DFT results

r2SCAN+U run on orthorhombic CmTiMoO6 (space group Pna21, No. 33) finished: bulk modulus = 174 GPa
r²SCAN run on tetragonal Os2Al3 (space group I4/mmm, No. 139) finished: resistivity at 300 K = 13 μΩ cm
rev-vdW-DF2 run on tetragonal Hf3Te2 (space group I4/mmm, No. 139) finished: calculated band gap = 0.0 eV
r2SCAN+U run on NiSeO4 (space group Cmcm) finished: calculated least direct gap = 3.64 eV
r2SCAN+rVV10 run on Tm3S4 (space group C2/m) finished: formation energy = -2.4 eV/atom
perturbation theory (r2SCAN) run on hexagonal SnGeTe2 (space group P63mc, No. 186) finished: electronic permittivity, as AMSET was given it = 17.4
r²SCAN run on tetragonal Mg4HfN4 (space group I-4, No. 82) finished: density = 3.75 g/cm³, energy above competing phases = 283 meV/atom, cohesive energy = 4.57 eV/atom
r2SCAN+rVV10 run on Y4Se3S (space group Pm-3m), no spin finished: volume = 23 Å³/atom
HSE06 run on Rb6PdGe4Cl24 (space group C2/m) finished: calculated band gap with spin-orbit coupling = 2.85 eV
AMSET without the carriers' screening of phonons (r2SCAN's bands fitted to HSE06's, with spin-orbit coupling) run on orthorhombic TlCuHfS3 (space group Cmcm, No. 63), temperature: 900, bands: hse06, carriers: holes, doping: 19 finished: Seebeck coefficient with 10¹⁹ holes per cm³ at 900 K by AMSET = 476 μV/K, peak power factor with holes at 900 K by AMSET = 7.0 μW/(cm K²), peak power factor with holes at 900 K by AMSET along the best axis = 9.8 μW/(cm K²), ratio of the best axis's peak power factor with holes at 900 K by AMSET to the worst axis's at that doping = 3.5, peak figure of merit with holes at 900 K for an assumed lattice = 0.42
r²SCAN run on tetragonal Ag3Zn3In (103) surface (space group I4mm, No. 107) finished: surface energy = 0.8 J/m2
Boltzmann equation in r2SCAN, with In's mass set to 31 run on tetragonal In2P3N7 (space group P-421m, No. 113), temperature: 300, mass of: In, mass: 31.0 finished: mean lattice thermal conductivity at 300 K by the Boltzmann equation in r2SCAN, with one element's mass changed = 3.60 W/(m K), lattice thermal conductivity in its best direction at 300 K by the Boltzmann equation in r2SCAN, with one element's mass changed = 3.90 W/(m K), lattice thermal conductivity in its worst direction at 300 K by the Boltzmann equation in r2SCAN, with one element's mass changed = 3.01 W/(m K), ratio of the best direction's lattice thermal conductivity to the worst's at 300 K by the Boltzmann equation in r2SCAN, with one element's mass changed = 1.30, mean lattice thermal conductivity with one isotope of each element at 300 K by the Boltzmann equation in r2SCAN, with one element's mass changed = 3.62 W/(m K), mean width of the phonons, as a share of their frequency, at 300 K by the Boltzmann equation in r2SCAN, with one element's mass changed = 4.28 %